{"compound": "cubic AgBC4N4", "space_group": "P-43m", "system": "uniaxially strained by -1.6% along [001]", "method": "DFT-LDA", "mean electron mass [electron masses]": 2.89}
{"compound": "triclinic Al2SSeTe", "space_group": "P1", "system": "P1-ordered, unlike-pair fraction 62%", "method": "TASK", "mean electron mass [electron masses]": 0.41}
{"compound": "monoclinic Sn2ZnO3", "space_group": "P21/m", "method": "r²SCAN+rVV10", "mean electron mass [electron masses]": 1.00}
{"compound": "trigonal Hf2ZrSn2Se10", "space_group": "P-3m1", "method": "EV93", "mean electron mass [electron masses]": 0.54}
{"compound": "Cs2PtI6", "space_group": "Fm-3m", "system": "-0.75% biaxial strain in the (111) plane", "method": "DFT (r2SCAN)", "mean electron mass [electron masses]": 0.40}
{"compound": "trigonal CdZn5Se4Te2", "space_group": "P31m", "system": "(0001)-plane biaxial strain: -1.6%", "method": "DFT (r2SCAN)", "mean electron mass [electron masses]": 0.13}
{"compound": "C4H4Cl2", "space_group": "P-1", "system": "at 6 GPa", "method": "PBEsol+D3", "mean electron mass [electron masses]": 0.76}
{"compound": "K2CdGeSe3S", "space_group": "Cmm2", "method": "DFT (r2SCAN)", "mean electron mass [electron masses]": 0.50}
{"compound": "rhombohedral SrPtBr6", "space_group": "R-3", "method": "DFT (r2SCAN)", "mean electron mass [electron masses]": 1.89}
{"compound": "monoclinic Se3Te2", "space_group": "Cc", "method": "HSE06+D3(BJ)", "mean electron mass [electron masses]": 0.40}
{"compound": "monoclinic C6H14Se5", "space_group": "C2", "system": "under an applied pressure of 3 GPa", "method": "MS-B86bl", "mean electron mass [electron masses]": 0.94}
{"compound": "monoclinic NaPbCoH6", "space_group": "Cm", "method": "hybrid DFT (HSE06)", "remark": "doubtful", "mean electron mass [electron masses]": 0.66}
{"compound": "hexagonal WMo2Se6", "space_group": "P-6m2", "system": "(0001)-plane biaxial strain: +1.5%", "method": "r²SCAN+D3(BJ)", "mean electron mass [electron masses]": 0.70}
{"compound": "SnHg3S4", "space_group": "P-43m", "system": "+2% biaxial strain in the (001) plane", "method": "r²SCAN+SOC", "mean electron mass [electron masses]": 0.31}
{"compound": "half-Heusler TiPtGe", "space_group": "F-43m", "system": "+1.5% uniaxial strain along [110]", "method": "rSCAN", "remark": "doubtful", "mean electron mass [electron masses]": 0.56}
{"compound": "cyclohexasulfur (S)", "system": "under biaxial strain of +2.25% in the (0001) plane, other dimensions fixed", "method": "rev-vdW-DF2", "mean electron mass [electron masses]": 0.83}
{"compound": "cubic Pb2CdSeO6", "space_group": "Fm-3m", "method": "DFT (PBEsol)", "mean electron mass [electron masses]": 0.31}
{"compound": "trigonal LiGeBiSe3", "space_group": "P3m1", "method": "DFT (PBEsol)", "mean electron mass [electron masses]": 0.22}
{"compound": "Ne", "space_group": "Im-3m", "method": "rVV10", "mean electron mass [electron masses]": 0.75, "lab value": "Ne (solid, Fm-3m): electron mass 0.5 m_e (from Wannier series of methyl iodide impurity, impurity absorption spectra)"}
{"compound": "rhombohedral Tl4MnSnF12", "space_group": "R-3m", "system": "(0001)-plane biaxial strain: +0.5%", "method": "DFT (r2SCAN)", "mean electron mass [electron masses]": 4.65}
{"compound": "trigonal TlNO2", "space_group": "P3121", "system": "(0001)-plane biaxial strain: +1.2%", "method": "optB88-vdW", "mean electron mass [electron masses]": 1.17}
{"compound": "trigonal BaSn2Te3", "space_group": "P-3m1", "method": "hybrid DFT (HSE06)", "mean electron mass [electron masses]": 0.26}
{"compound": "AuCl3", "space_group": "P21/c", "system": "-1% biaxial strain in the (001) plane", "method": "r²SCAN+D3(BJ)", "mean electron mass [electron masses]": 1.96}
{"compound": "monoclinic MgCd2Te3", "space_group": "C2", "system": "sheared by +4.5% between the [100] and [010] axes", "method": "DFT (r2SCAN)", "mean electron mass [electron masses]": 0.10}